DFT results

Within PBE0-D3(BJ)//ωB97X-D3(BJ), the gas-phase dissociative ionization e⁻ + Si(OMe)3(Me-amd) → Si(OMe)3 + Me-amd⁺ (rearranged) + 2 e⁻ (Me-amd: N,N'-dimethylacetamidinato) (remark: not checked against measurements) is found to have a thermochemical threshold at 0 K of 12.39 eV.